Simulation summary

Crystal & Case & Theory & Remark & Energy change on moving the solute from a substitutional site in bulk Ru to the free-surface site where cleavage leaves it [eV] \\
\hline
Pt impurity at the Σ7 (21-30)[0001] symmetric tilt grain boundary in hexagonal close-packed Ru & solute concentration at the boundary of 1 atom/0.61 nm² & DFT (r2SCAN) & not checked against measurements; the host has moments that may be an artifact & -0.68 \\